* Al4GeO8 (F-43m), (100) surface: DFT-r2SCAN ionization potential 5.98 eV
* orthorhombic RbDy2CuS4 (130) (Cmcm): r2SCAN+rVV10 (remark: 4f levels left out) ionization potential 4.41 eV
* orthorhombic CaLuAlO4 (100) (Pnma): DFT-r2SCAN ionization potential 4.15 eV
* Mg3Zn5Hf4O16 (P2), (001) surface: DFT-r2SCAN ionization potential 5.82 eV
* cubic Mg26BeO27 (100) (Fm-3m): r2SCAN+rVV10 ionization potential 5.32 eV
* tetragonal barium metatantalate (100) (P4/mmm): DFT-r2SCAN ionization potential 5.64 eV
* monoclinic AcTaO4 (100) (P21/c): DFT-r2SCAN ionization potential 6.85 eV
* tetragonal ordered Sn0.5Ge0.5Se2 (110) (I-4): r2SCAN+rVV10 ionization potential 5.82 eV
* YRh3O6 (C2/m), (10-1) surface: DFT-r2SCAN ionization potential 4.40 eV
* monoclinic Cu2Nb8O21 (010) (C2/m): DFT-r2SCAN ionization potential 5.81 eV
* BiCuS2 (Pnma), (001) surface: r2SCAN+D4 ionization potential 5.40 eV
* Li3AcAs2 (P-3m1), (0001) surface: DFT-r2SCAN ionization potential 3.42 eV
* tetragonal Ga2MoO6 (110) (P42/mnm): DFT-r2SCAN ionization potential 7.65 eV
* monoclinic Ca5ZnO6 (131) (C2/m): DFT-r2SCAN ionization potential 4.35 eV
* rhombohedral TlYS2 (0001) (R-3m): r2SCAN+rVV10 ionization potential 4.50 eV
* Sr2OF2 (P-3m1), (0001) surface: DFT-r2SCAN ionization potential 6.00 eV